Calculated properties

Calculations on Cu4FeSi2S7 (space group C2) with HSE06 hybrid DFT (remark: not the ground state) yield a mean distance d_avg of the 4 nearest atoms from the Fe site of 2.368 Å.